| formula | space group | case | functional | result |
|---|---|---|---|---|
| RuFe | Cmmm | at 8 GPa | PBE | longest Fe bond length in the first coordination shell 3.007 Å; volumetric change -3.537 % |
| FeNiSSe | Pmm2 | - | rev-vdW-DF2 | longest Fe bond length in the first coordination shell 2.603 Å |
| FeNiB2 | Amm2 | +0.5% biaxial strain in the (001) plane | PBEsol | longest Fe bond length in the first coordination shell 2.137 Å; lattice strain perpendicular to the (001) planes -0.369 % |
| zuktamrurite (FeP2) | - | +3% biaxial strain in the (001) plane | PBEsol | longest Fe bond length in the first coordination shell 2.284 Å; lattice strain perpendicular to the (001) planes -1.230 % |
| Cu2FeSnS4 | Fmm2 | +0.5% uniaxial strain along [100] | PBEsol | longest Fe bond length in the first coordination shell 2.246 Å; avg. transverse strain ε_T -0.168 % |
| FeSn2 | Fmmm | - | PBEsol | longest Fe bond length in the first coordination shell 2.747 Å |
| Fe3CoPt3Ni5 | Pmm2 | - | PBE | longest Fe bond length in the first coordination shell 2.698 Å |
| Fe3C | Pnma | +1.5% biaxial strain in the (100) plane | PBEsol | longest Fe bond length in the first coordination shell 1.969 Å |
| Mn3Fe4Co | C2/m | -1% uniaxial strain along [100] | PBEsol | longest Fe bond length in the first coordination shell 2.430 Å; avg. transverse strain ε_T 0.309 % |
| CuFeV2O7 | C2 | +1.6% biaxial strain in the (010) plane | PBEsol | longest Fe bond length in the first coordination shell 2.054 Å; lattice strain perpendicular to the (010) planes -2.004 % |
| MoFe2B4 | Immm | +2.25% biaxial strain in the (100) plane | PBE | longest Fe bond length in the first coordination shell 2.194 Å; lattice strain perpendicular to the (100) planes -1.502 % |
| MnFe3B4 | Pm | -2% biaxial strain in the (001) plane | PBEsol | longest Fe bond length in the first coordination shell 2.157 Å; lattice strain perpendicular to the (001) planes 2.321 % |
| MnFeB8 | P2/m | -1% uniaxial strain along [001] | PBE | longest Fe bond length in the first coordination shell 2.248 Å; avg. transverse strain ε_T 0.178 % |
| MnFeCoNi | Pmm2 | +0.8% uniaxial strain along [100] | PBEsol | longest Fe bond length in the first coordination shell 2.510 Å; avg. transverse strain ε_T -0.167 % |
| Mn5FeSn2 | Amm2 | -1.2% biaxial strain in the (010) plane | PBE | longest Fe bond length in the first coordination shell 2.965 Å; lattice strain perpendicular to the (010) planes 0.978 % |
| FePtNi6 | Cmcm | - | PBEsol | longest Fe bond length in the first coordination shell 2.515 Å |
| MoFeNi2P2 | Amm2 | -1% biaxial strain in the (001) plane | PBEsol | longest Fe bond length in the first coordination shell 2.713 Å; lattice strain perpendicular to the (001) planes 1.007 % |
| beta-FeB | Pnma | -1.2% biaxial strain in the (100) plane | PBE | longest Fe bond length in the first coordination shell 2.168 Å; lattice strain perpendicular to the (100) planes 1.411 % |
| FePdNi | Imm2 | -3% uniaxial strain along [010] | PBEsol | longest Fe bond length in the first coordination shell 2.870 Å; avg. transverse strain ε_T 1.471 % |
| MnP-type FeAs | Pnma | +2.4% biaxial strain in the (010) plane | PBE | longest Fe bond length in the first coordination shell 2.551 Å; lattice strain perpendicular to the (010) planes -1.993 % |
| FeCo2NiB4 | Pm | at 8 GPa | PBE | longest Fe bond length in the first coordination shell 2.133 Å; volumetric change -2.663 % |
| La3FeAl2O9 | Cmmm | +3% biaxial strain in the (001) plane | PBEsol | longest Fe bond length in the first coordination shell 2.016 Å; lattice strain perpendicular to the (001) planes -1.034 % |
| FeRuCo2Ni2 | Pm | -1% uniaxial strain along [010] | PBE | longest Fe bond length in the first coordination shell 2.574 Å; avg. transverse strain ε_T 0.304 % |
| Fe2PtNi | Cmmm | -3% biaxial strain in the (010) plane | PBEsol | longest Fe bond length in the first coordination shell 2.591 Å; lattice strain perpendicular to the (010) planes 2.849 % |